Task: estimate the optB88-vdW//rev-vdW-DF2 result for RuF₅* + Al* -> RuF₄* + AlF* on Ru (0001) (remark: the same calculation in rev-vdW-DF2 missed its lab check; further bonds break past the saddle).
Answer: energy barrier measured from the isolated adsorbed reactants 0.08 eV

Task: estimate the binary-encounter-Bethe (BEB) theory on Hartree-Fock orbitals with an ωB97M-V threshold result for gaseous PdO(OH) (name: hydroxooxopalladium) (remark: not checked against measurements; its ionization threshold is unsure; Hartree-Fock's electronic state may differ from DFT's).
Answer: total electron-impact ionization cross section at 12 eV 0.0963 Å², total electron-impact ionization cross section at 15 eV 0.564 Å², total electron-impact ionization cross section at 20 eV 1.94 Å², total electron-impact ionization cross section at 30 eV 4.25 Å², total electron-impact ionization cross section at 50 eV 6.48 Å² and total electron-impact ionization cross section at 70 eV 7.27 Å²